## ZrNb2MoS8 (space group Cm)
r2SCAN+D3(BJ) results
average bond length from Nb to its 6 closest atoms: 2.470 Å

## bismuth orthoniobate (space group P2/c)
DFT-r2SCAN results
average bond length from Nb to its 6 closest atoms: 2.021 Å